[MACE-MPA-0+D3(BJ) (machine-learned potential)] Br6GeNa2Sn [No. 146]: second-order elastic constant C44 = 10.33 GPa, Poisson's ratio (Hill) = 0.363, polycrystalline longitudinal sound velocity = 2.949 km/s, polycrystalline transverse sound velocity = 1.367 km/s, ΘD (elastic) = 146.6 K
[PET-OMat-S (machine-learned potential)] C6NbTa3V2 [No. 99]: second-order elastic constant C44 = 143.0 GPa, Poisson's ratio (Hill) = 0.254, polycrystalline longitudinal sound velocity = 7.134 km/s, polycrystalline transverse sound velocity = 4.098 km/s, ΘD (elastic) = 615.8 K